- IrCl(CO)3* → Ir(CO)3* + Cl* on Ir(111) already carrying 7.8 × 10¹⁴ Si adatoms/cm², slab area 1.03 × 10⁻¹⁴ cm² per cell: rev-vdW-DF2 (remark: the surface itself rearranges) length of the breaking Ir-Cl bond in the transition state 3.12 Å, abs(ν_imag) at the TS, rigid slab 23 cm-1, net adsorbate charge at the transition state from Bader analysis -2.09 e, zero-point energy contribution to the forward activation barrier -0.01 eV